Computed values

Q: What does r2SCAN give for monoclinic NaKH₂S₂ [Pm] (-1.5% isotropic strain within the (001) plane)?
A: The ε(0) is 10.9.

Task: estimate the r2SCAN+D3(BJ) result for AlN (aluminum nitride) (-0.8% isotropic strain within the (101̄0) plane).
Answer: ε(0) 8.0
In the lab, unstrained AlN (wurtzite, P63mc) shows a static permittivity of 8.5 (approximate).